Formula, System, Functional, Zn-F distance (bond that the reaction forms) [Å], Zn-F Mayer bond order (bond that the reaction forms)
the reactant complex of the gas-phase ligand exchange MoOF4 + Zn(C2H5)2 → MoO(C2H5)F3 + Zn(C2H5)F, singlet, ωB97X-D3(BJ), 2.55, 0.04